Formula, Case, Functional, Remark, Defect contribution to the mean phonon scattering rate at 1.5 THz [ns⁻¹], Defect contribution to the mean phonon scattering rate at 2 THz [ns⁻¹], Defect contribution to the mean phonon scattering rate at 3 THz [ns⁻¹], Defect contribution to the mean phonon scattering rate at 4 THz [ns⁻¹], Defect contribution to the mean phonon scattering rate at 6 THz [ns⁻¹], Defect contribution to the mean phonon scattering rate at 8 THz [ns⁻¹]
baddeleyite-type HfO2, "Cu_i, q = +1, defect density 1×10²⁰ cm⁻³, without phonon-carrier scattering", PBEsol (partly with r2SCAN force constants) + T-matrix and Boltzmann transport, the same calculation in r2SCAN missed its lab check on dopants that give free carriers; the defect's scattering is probably a little low; the host's anharmonic force constants fit less well than usual, 36, 9.2, 27, 47, 75, 66